Within r2SCAN, orthorhombic Na$_3$AlP$_2$ (space group Ibam) is found to have a hole mass parallel to the c-axis of 0.80 m_0, a hole eff. mass (a direction) of 2.4 m_0 and a m$_h$* (∥ b) of 7.7 m_0.